At the a search for surface states (r2SCAN) level, pyrochlore Ca2Sb2O7 (remark: may differ on a face or cut of like energy) shows a calculated part of the gap that surface states fill of 0.56 eV.

According to a search for surface states (r2SCAN), ordered CdTe0.2S0.8 [I-4] (remark: may differ on a face or cut of like energy) has a calculated part of the gap that surface states fill of 0.01 eV, a calculated reach of filled surface states into the gap of 0.01 eV and a calculated reach of empty surface states into the gap of 0.00 eV.

At the a search for surface states (r2SCAN) level, CuMg2AlSe4 [Pmn21] shows a calculated part of the gap that surface states fill of 0.12 eV, a calculated reach of filled surface states into the gap of 0.12 eV and a calculated reach of empty surface states into the gap of 0.00 eV.

According to a search for surface states (r2SCAN), CdAlAsSe [Pca2_1] has a calculated part of the gap that surface states fill of 0.00 eV, a calculated reach of filled surface states into the gap of 0.00 eV and a calculated reach of empty surface states into the gap of 0.00 eV.

According to a search for surface states (r2SCAN), ZnBeSi2N4 [I-4] (face: (1 1 0), atoms: as cut) has a calculated part of the gap that surface states fill of 2.92 eV, a calculated reach of filled surface states into the gap of 1.04 eV and a calculated reach of empty surface states into the gap of 1.88 eV.

At the a search for surface states (r2SCAN+rVV10) level, Cd3BeS4 [Pmn2_1] (remark: may differ on a face or cut of like energy) shows a calculated part of the gap that surface states fill of 0.00 eV, a calculated reach of filled surface states into the gap of 0.00 eV and a calculated reach of empty surface states into the gap of 0.00 eV.

At the a search for surface states (r2SCAN) level, RuPS [P21/c] shows a calculated part of the gap that surface states fill of 0.69 eV.

According to a search for surface states (r2SCAN), ilmenite-type MgSnO3 [R-3] (face: (0 1 2)) has a calculated part of the gap that surface states fill of 0.93 eV, a calculated reach of filled surface states into the gap of 0.65 eV and a calculated reach of empty surface states into the gap of 0.29 eV.

According to a search for surface states (r2SCAN), Ti4Sb2O11 [C2/c] (face: (0 0 1)) (remark: may differ on a face or cut of like energy) has a calculated part of the gap that surface states fill of 0.18 eV, a calculated reach of filled surface states into the gap of 0.08 eV and a calculated reach of empty surface states into the gap of 0.10 eV.

At the a search for surface states (r2SCAN) level, B20 RuGe [P213] (remark: may differ on a face or cut of like energy) shows a calculated part of the gap that surface states fill of 0.18 eV.

According to a search for surface states (r2SCAN), La2GaN3 [C2/c] (face: (1 0 -1), atoms: as cut) has a calculated part of the gap that surface states fill of 0.96 eV, a calculated reach of filled surface states into the gap of 0.29 eV and a calculated reach of empty surface states into the gap of 0.67 eV.

At the a search for surface states (r2SCAN+rVV10) level, LaGeS3 [P2_1/c] (face: (1 0 -2), atoms: as cut) shows a calculated part of the gap that surface states fill of 0.20 eV, a calculated reach of filled surface states into the gap of 0.00 eV and a calculated reach of empty surface states into the gap of 0.20 eV.

At the a search for surface states (r2SCAN) level, Cu2ZnSiTe2S2 [C2] (face: (3 0 -1)) shows a calculated part of the gap that surface states fill of 0.67 eV, a calculated reach of filled surface states into the gap of 0.02 eV and a calculated reach of empty surface states into the gap of 0.65 eV.

At the a search for surface states (r2SCAN+rVV10) level, CdInSbTe [Pmn2_1] (remark: a narrow gap among heavy atoms, without spin-orbit coupling) shows a calculated part of the gap that surface states fill of 0.01 eV, a calculated reach of filled surface states into the gap of 0.01 eV and a calculated reach of empty surface states into the gap of 0.00 eV.

According to a search for surface states (r2SCAN), orthorhombic CaZrO3 [Pnma] (face: (0 0 1)) has a calculated part of the gap that surface states fill of 0.21 eV, a calculated reach of filled surface states into the gap of 0.21 eV and a calculated reach of empty surface states into the gap of 0.00 eV.

At the a search for surface states (r2SCAN+rVV10) level, Ag2MgSiTe4 [I-4] (face: (1 0 2)) shows a calculated part of the gap that surface states fill of 0.48 eV, a calculated reach of filled surface states into the gap of 0.25 eV and a calculated reach of empty surface states into the gap of 0.23 eV.

At the a search for surface states (r2SCAN) level, Mg2SnO4 [Pbam] (face: (1 1 1)) shows a calculated part of the gap that surface states fill of 0.89 eV, a calculated reach of filled surface states into the gap of 0.25 eV and a calculated reach of empty surface states into the gap of 0.64 eV.

At the a search for surface states (r2SCAN) level, AuPO4 [C2/c] (face: (1 1 -1), atoms: as cut) shows a calculated part of the gap that surface states fill of 2.03 eV, a calculated reach of filled surface states into the gap of 0.83 eV and a calculated reach of empty surface states into the gap of 1.20 eV.

At the a search for surface states (r2SCAN) level, Sc4C3 [I-43d] (face: (1 0 0), atoms: as cut) shows a calculated part of the gap that surface states fill of 0.58 eV.

At the a search for surface states (r2SCAN) level, BaCu2SnSe4 [Ama2] (remark: may differ on a face or cut of like energy) shows a calculated part of the gap that surface states fill of 0.76 eV.